DFT results

compound; system; functional; remark; result
(101) face of alpha-cristobalite SiO2 carrying 4.9 hydroxyls per square nanometre as single silanols; "C atom (in C5CrO5; bonded to O and Cr; C-O 1.15 Å, C-Cr 1.89 Å; one of 4 alike) of the adsorbed product of the step Cr(CO)6 → Cr(CO)5* + CO, surface coverage 0.61 nm⁻²"; r2SCAN on r2SCAN+rVV10 geometries; the product may have lower forms; "initial-state Bader charge of C (no core hole) 0.91 e; initial-state ΔBE(C 1s) range across like atoms (max − min) 0.07 eV"
OH-terminated m-HfO2(001) (7.6 bridging OH nm⁻²); "C atom (in C2H6HfN; bonded to 3 H and N; one of 2 alike) of the adsorbed product of the step O-H* + (O)2Hf(NMe2)2* → (O)3Hf(NMe2)* + HNMe2 (earlier: Hf(NMe2)4 binds at O-H and loses NMe2 as HNMe2, then the grafted group loses NMe2 as HNMe2 to another O-H), surface coverage 0.95 nm⁻²"; r2SCAN on r2SCAN+rVV10 geometries; the product may have lower forms; "initial-state Bader charge of C (no core hole) 0.37 e; q_Bader(C) with the core hole (hole charge included) -0.75 e; core-hole-induced increase in the adsorbate's Bader electron count (overestimates CT) 0.16"